{"compound": "a-In-Ga-O (cation ratio In:Ga = 1:1)", "system": "O atom (bonded to 1 In and 2 Ga; 3.81 Å from the defect) at interstitial H (charge -1; as H on metal; nearest metals In at 1.7 Å, Ga at 2.7 Å, In at 2.8 Å, Ga at 2.8 Å and Ga at 3.4 Å)", "method": "LAK on r2SCAN geometries", "remark": "such values missed their lab check; a learned potential made the glass; usually not the lowest form at this charge", "electric quadrupole coupling constant C_Q of the O-17 nucleus [MHz]": 4.89}